compound; space group; case; method; frequency of the lowest Γ-point optical mode (negative values denote imaginary frequencies) [cm-1]
BaTiP2; R-3m; in the unit cell of BaZrP2; r²SCAN; 77.18